Calculated properties

Compound & Case & Method & Remark & Result \\
\hline
bare Ru(0001) surface & reaction [C4H9S]* + HfI4 → I* + [C4H9S]HfI3 at a full inhibitor layer of butanethiol (bound by BuSH → C4H9S* + ½ H2; 5.7 per nm²), simulation cell cross-section 1.57 nm² & r2SCAN+rVV10 & not checked against measurements; the separated products may be too high & reaction energy from the separated reactants to the separated products 0.21 eV \\
bond scission of adsorbed MoOBr$_2$ that gives MoOBr* and Br* on molybdenum (111) & - & optB88-vdW//rev-vdW-DF2 & this method puts whole depositions too far uphill & reaction energy for separately adsorbed reactants and products -0.29 eV \\
α-cristobalite SiO2(101) with 4.9 single silanols per nm² & reaction O-Mo(NtBu)2(NMe2)* → O-MoH(NtBu)2* + MeN=CH2 (β-hydride elimination; following O-H* + Mo(NtBu)2(NMe2)2 → O-Mo(NtBu)2(NMe2)* + HNMe2; the grafted Mo is bonded to one O of the surface), 1.63 nm² cell & ωB97M-V//r2SCAN+rVV10 & not checked against measurements & reaction energy to the separated products 2.12 eV; reaction energy including product desorption, at the best site found 1.93 eV; energy of reaction to the adsorbed products (desorption not included) 1.55 eV; product desorption energy 0.58 eV \\
*CH$_3$CH → *CH$_3$C + *H on the N/Ti-terminated TiN(100) facet & - & RPBE//rev-vdW-DF2 & not checked against measurements & reaction energy for separately adsorbed reactants and products 0.75 eV \\